DFT results

## cubic InP (indium(III) phosphide) (space group F-43m, cubic), pure shear stress on the (111) plane in the [-1-12] direction
DFT-r2SCAN results
remark: past the first instability in r2SCAN
effective elastic constant of the slowest sound wave at shear strain γ = 31.5%: -1.9 GPa